DFT results

crystal & space group & case & functional & remark & result \\
\hline
MoSi2 & I4/mmm, no. 139 & tantalum substituting for molybdenum & RPBE on r2SCAN geometries & not checked against measurements; may not be converged with the cell's size & heat of solution of tantalum (references: bulk Ta and bulk Mo) 0.38 eV \\
TiAl3 & I4/mmm & Sn on Ti's site & optB86b-vdW on r2SCAN geometries & not checked against measurements & heat of solution of tin (references: bulk Sn and bulk Ti) 3.09 eV \\
a-SiO2 with one OH per six Si and one extra La atom & - & defect charge +1, E_F at mid-gap, mean over cells (lowest-energy site in each) & r2SCAN+rVV10 on r2SCAN geometries & not checked against measurements; the glass is a bond-switching model & E_sol vs. bulk La -4.47 eV; solution energy relative to a free lanthanum atom -8.68 eV \\
Rh & Fm-3m, no. 225 & bound vacancy–chlorine pair, vacancy creation plus Cl insertion from a Cl2 gas reservoir, Cl–Rh coordination number 12 & PBEsol on rescaled r2SCAN geometries & not checked against measurements & dissolution energy neglecting zero-point vibrations 2.85 eV; E_sol incl. r2SCAN ZPE 2.86 eV \\
IrO2 & P4_2/mnm, no. 136 & copper substituting for iridium, chemical-potential range limited by precipitation of the pure elements or by vacancies forming spontaneously, without other compounds as competing phases & PBEsol on r2SCAN geometries & not checked against measurements; a structure wasn't relaxed in its final electronic state & heat of solution of bulk copper at the Ir-rich limit 0.91 eV; heat of solution of bulk copper at the O-rich limit -1.75 eV \\
TiAl & P4/mmm, no. 123 & sulfur interstitial, energetically preferred site, S with 4 Ti and 2 Al neighbors, H2S as the S source, H2 released & RPBE on rescaled r2SCAN geometries & not checked against measurements; run without spin, though r2SCAN would give the crystal moments & dissolution energy neglecting zero-point vibrations 0.84 eV; E_sol incl. r2SCAN ZPE 0.79 eV \\
an extra Sb atom in hydrogenated amorphous silicon carbonitride (SiCN:H) with 39% H & - & charge 0, mean over cells' lowest sites & HSE06 on r2SCAN geometries & not checked against measurements; the glass is a bond-switching model; the glass settled further in some cells & solution energy relative to a free antimony atom -1.00 eV \\
interstitial Al in a-C:H (36 at.% H) & - & total cell charge 0, mean over cells of the lowest-energy site & DFT (r2SCAN) & not checked against measurements; the glass is a bond-switching model; the glass settled further in some cells; an electronic state is unsure & E_sol vs. bulk Al 1.40 eV; solution energy relative to a free aluminum atom -2.19 eV \\
OSG network (SiCOH) of composition Si27C18O45H54 with 1.5 silicon atoms per CH3 group & - & one CH4 molecule, deepest energy well in a single cell, centered 2.68 Å from the closest atom of the undisturbed matrix, with a closest H–H contact of 2.36 Å & PBE0-D3(BJ) on r2SCAN+rVV10 geometries & not checked against measurements; the glass is a bond-switching model & incorporation energy E_inc (free-gas reference, negative means bound) -0.25 eV \\
CuAl2 & I4/mcm, no. 140 & iridium substituting for copper & PBEsol on r2SCAN geometries & not checked against measurements & heat of solution of iridium (references: bulk Ir and bulk Cu) -1.45 eV \\
added Mo atom in a-Al2O3 & - & defect charge +4, E_F at mid-gap, mean over cells (lowest-energy site in each) & r2SCAN+rVV10 on r2SCAN geometries & not checked against measurements; a learned potential made the glass & E_sol vs. bulk Mo 3.15 eV; solution energy relative to a free molybdenum atom -2.84 eV \\
NiSi & Pnma, no. 62 & yttrium substituting for nickel & PBEsol on r2SCAN geometries & not checked against measurements & heat of solution of yttrium (references: bulk Y and bulk Ni) 3.57 eV \\
Al3Sc & Pm-3m, no. 221 & gold substituting for scandium & optB86b-vdW on r2SCAN geometries & not checked against measurements & heat of solution of gold (references: bulk Au and bulk Sc) 2.41 eV \\
organosilicate glass (SiCOH) with CH2 as a quarter of its bridges (modelled as Si32C16O48H32) & - & one NO molecule, at one cell's lowest site, centred 2.59 Å from the nearest atom of the undisturbed glass, closest contact O to H 2.57 Å & r2SCAN on r2SCAN+rVV10 geometries & not checked against measurements; the glass is a bond-switching model; the search can miss sites where the gas takes an electron or reacts; a lower site may be missing & incorporation energy E_inc (free-gas reference, negative means bound) -0.12 eV \\
added In atom in a-Si3N4 & - & defect charge +2, E_F at mid-gap, mean over cells (lowest-energy site in each) & DD-PBE0 on r2SCAN geometries & not checked against measurements; a learned potential made the glass; the guest binds to a flaw of the glass in some cells; the glass settled further in some cells & solution energy relative to a free indium atom 0.28 eV \\
RuAl & Pm-3m & C trapped at a vacancy of Ru, C next to 2 Al and 3 Ru, including the vacancy's formation, C taken from CH4 with release of H2, removed Ru referred to the pure element & RPBE on rescaled r2SCAN geometries & not checked against measurements; a site further from the vacancy may bind it more & dissolution energy neglecting zero-point vibrations 4.22 eV; E_sol incl. r2SCAN ZPE 3.70 eV \\